lead metaborate (Cccm, no. 66) by HSE06+BSE -> median of the optical transition energies 7.435 eV